HSE06 gives an O atom (bonded to 2 Si at 1.79 to 1.91 Å and 1 In at 2.19 Å; 2.4 Å from the defect's centre; 0.4 Å into the amorphous SiO2 from the interface) at interstitial O (charge -2; 1.6 Å into the amorphous SiO2 from the interface) in a stack of a-SiO2 on a-InGaZnO4 (remark: one small model of the interface; includes a wider rearrangement of the stack; atoms move off their sites) an intrinsic-atomic-orbital (IAO) charge of O (ground state) of -0.93 e.